- LaRuSbO6 in P312, #149: optPBE-vdW E_form -2.09 eV atom⁻¹
- intermetallic ZrRuFeSn in P4/nmm, #129: r²SCAN V/N 15.8 Å3/atom